Simulation summary

* the Al adatom on Al-terminated CsCl-type RuAl(210), ideal cut, lowest-energy termination: RPBE (remark: the same calculation in r2SCAN missed its lab check on pure metals' adatoms; uses lower magnetic states in which it wasn't relaxed) migration energy along [001] 0.60 eV, Arrhenius activation energy for diffusion (formation + migration) in direction [001], stoichiometric material at 300 °C 0.96 eV